Ge2Si3C3 in Pm, N substituting for C (site 1 of 3), 1 in 12
functional: SevenNet-l3i5 (machine-learned potential)
ΔE$_{sub}$: 0.2 eV

L12 TaCo$_3$, Mo on the Ta site, 1 in 8
functional: hybrid DFT (HSE06)
remark: doubtful: it includes the strain energy of another functional's geometry
ΔE$_{sub}$: 1.7 eV

HfTiGe$_2$O$_8$ in Pm, S on the O site (site 7 of 8), 1 in 32
functional: DFT (LDA)
remark: doubtful: it includes the strain energy of another functional's geometry
ΔE$_{sub}$: 3.4 eV

Pd9Al2Bi in P4/mmm, Cd substituting for Bi, 1 in 4
functional: DFT (r2SCAN)
ΔE$_{sub}$: -0.5 eV

Nb$_3$WMo$_2$Co$_7$ in R3m, Ag on the Mo site (8-fold site), 1 in 8
functional: DFT (PBEsol)
ΔE$_{sub}$: 2.1 eV

chalcopyrite CdGeAs2 in I-42d, Ca substituting for Cd, 1 in 10
functional: hybrid DFT (HSE06)
remark: doubtful: it includes the strain energy of another functional's geometry
ΔE$_{sub}$: -1.0 eV

MnP-type PdSi in Pnma, Ge on the Pd site, 1 in 16
functional: DFT (r2SCAN)
ΔE$_{sub}$: 3.3 eV

AlB3P3As in Pm, Si substituting for As, 1 in 8
functional: SCAN+rVV10
remark: doubtful: it includes the strain energy of another functional's geometry
ΔE$_{sub}$: 0.8 eV

HfZr$_3$C$_2$N$_2$ in Pmm2, Mo on the Zr site (site 3 of 3), 1 in 12
functional: r2SCAN+SOC
remark: doubtful: it includes the strain energy of another functional's geometry
ΔE$_{sub}$: 2.6 eV

Bi$_2$STeI$_2$, Se on the I site (site 2 of 2) in a sheet, 1 in 12
functional: DFT (PBEsol)
ΔE$_{sub}$: 1.5 eV

Sb$_4$Te$_3$ in R-3m, S on the Te site (3-fold site), 1 in 12
functional: SevenNet-0 (machine-learned potential)
ΔE$_{sub}$: 0.1 eV

Na2BeGeSe4 in I-4, Bi substituting for Ge, 1 in 4
functional: PBEsol+D3(BJ)
remark: doubtful: it includes the strain energy of another functional's geometry
ΔE$_{sub}$: 1.5 eV